Computed values

AgAu10Ga2 (#69)
functional: r²SCAN
ratio of absorption cross-section to particle volume for a small sphere suspended in water at wavelengths of 400 to 700 nm: 24 μm²/μm³
ratio of absorption cross-section to particle volume for a small sphere suspended in water at wavelengths of 700 to 1350 nm: 3.2 μm²/μm³

FeCo4 (#166)
functional: r²SCAN
ratio of absorption cross-section to particle volume for a small sphere suspended in water at wavelengths of 400 to 700 nm: 15 μm²/μm³
ratio of absorption cross-section to particle volume for a small sphere suspended in water at wavelengths of 700 to 1350 nm: 4.9 μm²/μm³

BaCaSn2 (#63)
functional: r²SCAN
ratio of absorption cross-section to particle volume for a small sphere suspended in water at wavelengths of 400 to 700 nm: 13 μm²/μm³
ratio of absorption cross-section to particle volume for a small sphere suspended in water at wavelengths of 700 to 1350 nm: 3.6 μm²/μm³

Y2Pd5Cu (#55)
functional: r²SCAN
ratio of absorption cross-section to particle volume for a small sphere suspended in water at wavelengths of 400 to 700 nm: 9.7 μm²/μm³
ratio of absorption cross-section to particle volume for a small sphere suspended in water at wavelengths of 700 to 1350 nm: 2.6 μm²/μm³

MgTa4Ru5 (#123)
functional: r²SCAN
ratio of absorption cross-section to particle volume for a small sphere suspended in water at wavelengths of 400 to 700 nm: 7.8 μm²/μm³
ratio of absorption cross-section to particle volume for a small sphere suspended in water at wavelengths of 700 to 1350 nm: 5.1 μm²/μm³

MgIn5S8 (#216)
functional: r²SCAN
ratio of absorption cross-section to particle volume for a small sphere suspended in water at wavelengths of 400 to 700 nm: 0.98 μm²/μm³
ratio of absorption cross-section to particle volume for a small sphere suspended in water at wavelengths of 700 to 1350 nm: 11 μm²/μm³

LaRhAuGa2 (P4/nmm)
functional: r²SCAN
ratio of absorption cross-section to particle volume for a small sphere suspended in water at wavelengths of 400 to 700 nm: 24 μm²/μm³
ratio of absorption cross-section to particle volume for a small sphere suspended in water at wavelengths of 700 to 1350 nm: 5.8 μm²/μm³

Ca3MgAg4 (P4/mmm)
functional: r²SCAN
ratio of absorption cross-section to particle volume for a small sphere suspended in water at wavelengths of 400 to 700 nm: 50 μm²/μm³
ratio of absorption cross-section to particle volume for a small sphere suspended in water at wavelengths of 700 to 1350 nm: 3.3 μm²/μm³